DFT results

Within GGA-PBEsol, TiOsP (P-62m, hexagonal) (biaxial ε_∥ = -3%, (10-10) plane) is found to have a cell volume per atom of 13.2 A^3/atom.
TiSnS4 (P-3m1, trigonal) was studied in MACE-MPA-0+D3(BJ) (machine-learned potential), where its cell volume per atom equals 20.3 A^3/atom.
kesterite Cu2ZnGeTe4 (biaxial ε_∥ = +0.8%, (001) plane) was studied in MACE-MPA-0 (machine-learned potential), where its cell volume per atom equals 28.5 A^3/atom.
CoCu (R-3m) was studied in TPSS, where its largest on-site spin moment equals 1.610 μB.
Pt5S7Se3 (P3m1, trigonal) (-1.6% [1-100] uniaxial strain) was studied in rev-vdW-DF2, where its average transverse strain equals 0.879 %.
Within HSE06@PBE, a free-standing 2D crystal of bismuth trisulfide (uniaxially strained by +1.5% along a shortest lattice vector) is found to have a calculated min. direct gap of 2.018 eV.
Within GW (G0W0 from PBE), GeBiSb3Te7 (P3m1, trigonal) (remark: doubtful: the step to a band edge, which was taken from another method's bands, may not hold here) is found to have a calculated bandgap energy of 0.32 eV.
WVS4 (P-6m2, hexagonal) (biaxial ε_∥ = -3%, (0001) plane) was studied in SCAN, where its electronic DOS in a window of about ±0.2 eV centered on the Fermi energy equals 0.132 states/eV per atom, its spin polarisation in the vicinity of the Fermi level equals -41.77 % and its largest on-site spin moment equals 0.927 μB.
Within MEAM (force field), MnFeNi2 (I-4m2, tetragonal) ((001)-plane biaxial strain: +3.6%, cell clamped out of plane) (remark: not the ground state) is found to have an E_strain of 31.29 meV/atom and an average in-plane normal stress (+ tensile, − compressive) of 10.97 GPa.
Within GGA-PBE, Ga2AsSb (R3m, rhombohedral) (in the In2AsSb lattice) is found to have an average nearest-neighbour interatomic distance of 2.706 Å and a Ga-site bond length averaged over the 4 nearest neighbours of 2.770 Å.
Sr2Fe2GeO7 (P21) was studied in r²SCAN, where its largest on-site spin moment equals 3.980 μB.
Within GGA-PBE, LiCoOS (R3m, rhombohedral) (under an applied pressure of 8 GPa) is found to have a calculated bandgap energy of 0.63 eV.